First-principles data

With PBEsol, we obtain for ordered CdSe0.5Te0.5 (R3m, no. 160) an a-axis lattice constant of 4.450 Å, a c-axis length of 21.80 Å, a density of 5.748 g cm⁻³, an average nearest-neighbour interatomic distance of 2.681 Å and a shortest nearest-neighbor distance of 2.633 Å.
Calculations on an arsenic substitutional on sulfur in 2H-moly disulfide (biaxial ε∥ = +1.5% on (0001), doping level 1/16) with PBE+D3(BJ) yield an a-axis lattice constant of 3.195 Å, a c-axis length of 11.85 Å, a mean distance between the dopant and its 3 nearest neighbours of 2.530 Å and a relative change in mean atomic volume of -1.324 %.
With PBE+D3(BJ), we obtain for an iodine substitutional on tellurium in tetradymite-type Bi2Se2Te (site fraction 1/7) an a-axis lattice constant of 4.254 Å, a c-axis length of 29.16 Å, a mean distance between the dopant and its 6 nearest neighbours of 3.362 Å and a relative change in mean atomic volume of 1.075 %.
With rev-vdW-DF2, we obtain for a bromine substitutional on sulfur in orthorhombic germanium(II) sulfide (6.25% Br-doped, under +1.2% (100) epitaxial strain) an a-axis lattice constant of 10.61 Å, a unit-cell parameter b of 3.732 Å, a c-axis length of 4.331 Å, a mean distance between the dopant and its 3 nearest neighbours of 2.860 Å and a relative change in mean atomic volume of 0.619 %.
Experiment gives IrSbS (tolovkite, P213) a density of 10.5 g/cm³ (calculated from X-ray cell). Calculations on IrSbS (Pmn21) with LDA yield an a-axis lattice constant of 3.828 Å, a unit-cell parameter b of 4.880 Å, a c-axis length of 5.993 Å, a density of 10.27 g cm⁻³, an average nearest-neighbour interatomic distance of 2.432 Å and a shortest nearest-neighbor distance of 2.384 Å.
With PBE, we obtain for C substituting for P (next to 1 Al and 3 B) in Al3B2P5 (Cm) (1 in 15) an a-axis lattice constant of 6.125 Å, a unit-cell parameter b of 18.39 Å, a c-axis length of 3.493 Å, a mean distance between the dopant and its 4 nearest neighbours of 1.805 Å and a relative change in mean atomic volume of -3.888 %.
With PBEsol, we obtain for ordered Ta0.25Nb0.75N (P-6m2, no. 187) an a-axis lattice constant of 2.955 Å, a c-axis length of 11.04 Å, a density of 10.26 g cm⁻³, an average nearest-neighbour interatomic distance of 2.191 Å and a shortest nearest-neighbor distance of 2.190 Å.
Experimentally, VSe (P63/mmc) has a = 3.587, c = 5.989 Å (hexagonal). With PBEsol, we obtain for VSe (P63/mmc) (remark: not the ground state) an a-axis lattice constant of 3.659 Å, a c-axis length of 5.776 Å, a density of 6.441 g cm⁻³, an average nearest-neighbour interatomic distance of 2.559 Å and a shortest nearest-neighbor distance of 2.559 Å.
With PBE, we obtain for an antimony substitutional on zinc in ordered Mg0.5Zn0.5F2 (P-421m, no. 113) (site fraction 1/4) an a-axis lattice constant of 4.787 Å, a c-axis length of 6.550 Å, a mean distance between the dopant and its 6 nearest neighbours of 2.341 Å and a relative change in mean atomic volume of 6.354 %.
With PBE, we obtain for Al substituting for Si (site 2 of 3) in SiO2 (C2) (1 in 8) an a-axis lattice constant of 7.783 Å, a unit-cell parameter b of 12.25 Å, a c-axis length of 5.006 Å, a mean distance between the dopant and its 4 nearest neighbours of 1.744 Å and a relative change in mean atomic volume of 3.862 %.
With r²SCAN, we obtain for a phosphorus substitutional on sulfur in O3-type sodium thiochromite (site fraction 1/14) an a-axis lattice constant of 3.595 Å, a c-axis length of 19.22 Å, a mean distance between the dopant and its 3 nearest neighbours of 2.358 Å and a relative change in mean atomic volume of 0.383 %.
Experiment gives FeS2 (Pa-3) a = 5.42 Å (C2 (pyrite type), diffraction). With r²SCAN, we obtain for pyrite FeS2 (Pa-3) an a-axis lattice constant of 5.403 Å.